First-principles data

When Pt5ZnP (space group P4/mmm, #123) (r2SCAN-relaxed structure) is calculated with r²SCAN + Boltzmann transport with a constant mean free path (remark: this method missed its lab check), the apparent carrier density from the size of the mean Hall coefficient at 295 K is 1.49 ×10²² cm⁻³ and the Hall mobility at 295 K per nm of mean free path is 2.82 cm²/(V s).
We ran r²SCAN + Boltzmann transport with a constant mean free path on LaAu2 (space group P6/mmm, #191) (r2SCAN-relaxed structure) (remark: this method missed its lab check; the lattice has imaginary phonons at 295 K in one or more functionals; the bands' parts of the mean Hall coefficient nearly cancel, so unequal scattering could change even its sign) and found that its apparent carrier density from the size of the mean Hall coefficient at 295 K is 7.13 ×10²² cm⁻³ and its Hall mobility at 295 K per nm of mean free path is 0.713 cm²/(V s).
When Pd5As (space group C2/m) (r2SCAN structure, axes a < b < c) is calculated with r²SCAN + Boltzmann transport with a constant mean free path (remark: this method missed its lab check; the bands' parts of the mean Hall coefficient nearly cancel, so unequal scattering could change even its sign), the apparent carrier density from the size of the mean Hall coefficient at 295 K is 10.3 ×10²² cm⁻³ and the Hall mobility at 295 K per nm of mean free path is 0.387 cm²/(V s).
When TlTe (space group I4/mcm, #140) (r2SCAN-relaxed structure) is calculated with r²SCAN + Boltzmann transport with a constant mean free path (remark: this method missed its lab check; without dispersion, so weakly bound layers or chains may lie too far apart; so anisotropic that a polycrystal's value can lie far from the mean), the apparent carrier density from the size of the mean Hall coefficient at 295 K is 0.273 ×10²² cm⁻³ and the Hall mobility at 295 K per nm of mean free path is 4.17 cm²/(V s).